Calculated properties

[PBEsol on HSE06 geometries] SiO₂-on-silicon system with (001) substrate orientation, Si dangling bond (backed by three Si, a model of the Pb1 centre) with added Cl (charge 0; at the interface; nearest its centre are Cl at 1.0 Å, Si at 1.0 Å and Si at 2.7 Å) in a stack (remark: atoms' shifts narrowly missed their lab check; one small model of the interface): initial-state Si 2p binding energy shift due to the defect, for a single atom 1.0 Å from the defect centre = 0.67 eV, initial-state Si 2p binding energy shift due to the defect, for a single atom 2.7 Å from the defect centre = -0.10 eV, initial-state Si 2p binding energy shift due to the defect, for a single atom 2.9 Å from the defect centre = 0.01 eV, initial-state Si 2p binding energy shift due to the defect, for a single atom 3.0 Å from the defect centre = 0.03 eV, initial-state ΔBE(O 1s) due to the defect (avg. of 2 atoms, 3.4 Å from defect center) = -0.07 eV, change in O 1s binding energy on introducing the defect (initial-state model, single atom, lower in value of 2 kinds of site 3.5 Å from the defect centre) = -0.01 eV